Calculated properties

Ca/W co-substituted Pca2₁ Hf0.5Zr0.5O2 (Ca on 3.12% of cation sites, W on 3.12% of cation sites) (cell and ions relaxed to zero stress, single Hf15Zr15CaWO64 SQS cell, single-domain state, 1 along the long axis, 3 along P measured from the fluorite phase) was studied in LDA (remark: not checked against measurements), where its d33 equals -3.0 pm/V, its d31 equals -1.9 pm/V, its d32 equals -2.1 pm/V, its d15 equals -2.0 pm/V, its d24 equals 8.4 pm/V and its effective thin-film piezoelectric constant d33,f, clamped in plane, along c equals -4.39 pm/V.

Within PBEsol, Fe-doped wurtzite GaN with Fe on 4.17% of cation sites (zero stress, one Ga46Fe2N48 special quasirandom structure (SQS), single-domain) (remark: the same calculation in r2SCAN+rVV10 missed its lab check) is found to have a d33 of 2.7 pm/V, a d31 of -1.5 pm/V, a d15 of -3.1 pm/V and an effective thin-film piezoelectric constant d33,f, clamped in plane, along c of 1.99 pm/V.

Within HSE06, the polar Pca2₁ phase of HfO2 with 6.25 cat.% Ho and compensating vacancies on 1.56% of O sites (cell and ions relaxed to zero stress, single Hf30Ho2O63 SQS cell, single-domain state, 1 along the long axis, 3 along P measured from the fluorite phase) (remark: not checked against measurements) is found to have a d33 of -1.6 pm/V, a d31 of -3.4 pm/V, a d32 of -1.6 pm/V, a d15 of -3.4 pm/V, a d24 of 5.6 pm/V and an effective thin-film piezoelectric constant d33,f, clamped in plane, along c of -3.04 pm/V.

Within r2SCAN, Zn-doped wurtzite BeO with Zn on 25% of cation sites (zero stress, one Be36Zn12O48 special quasirandom structure (SQS), single-domain) (remark: not checked against measurements) is found to have a d33 of 2.1 pm/V, a d31 of -1.1 pm/V, a d15 of -1.6 pm/V and an effective thin-film piezoelectric constant d33,f, clamped in plane, along c of 1.46 pm/V.

Within HSE06, Ba/Mo co-substituted Pca2₁ HfO2 (Ba on 3.12% of cation sites, Mo on 3.12% of cation sites) (cell and ions relaxed to zero stress, single Hf30BaMoO64 SQS cell, single-domain state, 1 along the long axis, 3 along P measured from the fluorite phase) (remark: not checked against measurements; uncertain, as one strain is very soft; functionals disagree widely) is found to have a d33 of -7.9 pm/V.

Within r2SCAN+rVV10, the polar Pca2₁ phase of Hf0.25Zr0.75O2 with 12.5 cat.% Al and compensating vacancies on 3.12% of O sites (cell and ions relaxed to zero stress, single Zr21Hf7Al4O62 SQS cell, single-domain state, 1 along the long axis, 3 along P measured from the fluorite phase) (remark: not checked against measurements; a more distorted form of the stress-free polar phase is lower; functionals disagree widely) is found to have a d33 of -9.2 pm/V and an effective thin-film piezoelectric constant d33,f, clamped in plane, along c of -11.02 pm/V.

polar orthorhombic (Pca21) Hf0.5Zr0.5O2 with Mg on 3.12% of the cation sites, compensating vacancies on 1.56% of the O sites and uncompensated vacancies on 1.56% of the O sites (stress-free, one quasi-random Zr16Hf15MgO62 cell, single domain, axis 1 the long one and 3 along the polarization as counted from fluorite) was studied in LDA (remark: not checked against measurements), where its d33 equals -2.9 pm/V, its d31 equals -0.1 pm/V, its d32 equals -2.3 pm/V, its d15 equals -0.2 pm/V, its d24 equals 10.9 pm/V and its effective thin-film piezoelectric constant d33,f, clamped in plane, along c equals -3.71 pm/V.

Within PBEsol, Sr/Mo co-substituted Pca2₁ HfO2 (Sr on 3.12% of cation sites, Mo on 3.12% of cation sites) (cell and ions relaxed to zero stress, single Hf30SrMoO64 SQS cell, single-domain state, 1 along the long axis, 3 along P measured from the fluorite phase) (remark: not checked against measurements) is found to have a d33 of -2.0 pm/V, a d31 of -5.0 pm/V, a d32 of -1.7 pm/V, a d15 of -3.3 pm/V, a d24 of 8.7 pm/V and an effective thin-film piezoelectric constant d33,f, clamped in plane, along c of -4.03 pm/V.

polar orthorhombic (Pca21) Hf0.5Zr0.5O2 with Se on 6.25% of the anion sites (stress-free, one quasi-random Hf16Zr16O60Se4 cell, single domain, axis 1 the long one and 3 along the polarization as counted from fluorite) was studied in r2SCAN (remark: not checked against measurements), where its d33 equals 1.4 pm/V, its d31 equals -1.1 pm/V, its d32 equals -9.0 pm/V, its d15 equals -5.4 pm/V, its d24 equals 13.1 pm/V and its effective thin-film piezoelectric constant d33,f, clamped in plane, along c equals -2.65 pm/V.

Within r2SCAN+rVV10, Sr and Sn co-doped wurtzite GaN (16.7% and 16.7% of cation sites, respectively) (zero stress, one Ga32Sr8Sn8N48 special quasirandom structure (SQS), single-domain) (remark: this method missed its lab check; the gap is narrow, which makes responses unsure; linear only in small strains; functionals disagree widely) is found to have a d33 of 3.4 pm/V and an effective thin-film piezoelectric constant d33,f, clamped in plane, along c of 1.35 pm/V.

Within LDA, polar orthorhombic (Pca21) ZrO2 with Al on 3.12% of the cation sites and Cl on 1.56% of the anion sites (cell and ions relaxed to zero stress, single Zr31AlO63Cl SQS cell, single-domain state, 1 along the long axis, 3 along P measured from the fluorite phase) (remark: not checked against measurements) is found to have a d33 of -3.7 pm/V, a d31 of -1.6 pm/V, a d32 of -3.1 pm/V, a d15 of -2.8 pm/V, a d24 of 8.8 pm/V and an effective thin-film piezoelectric constant d33,f, clamped in plane, along c of -5.27 pm/V.

Within r2SCAN, Ca/Ta co-substituted Pca2₁ Hf0.5Zr0.5O2 (Ca on 6.25% of cation sites, Ta on 12.5% of cation sites) (cell and ions relaxed to zero stress, single Hf13Zr13Ta4Ca2O64 SQS cell, single-domain state, 1 along the long axis, 3 along P measured from the fluorite phase) (remark: not checked against measurements) is found to have a d33 of -2.3 pm/V, a d31 of -5.2 pm/V, a d32 of -2.1 pm/V, a d15 of -3.2 pm/V, a d24 of 9.2 pm/V and an effective thin-film piezoelectric constant d33,f, clamped in plane, along c of -4.33 pm/V.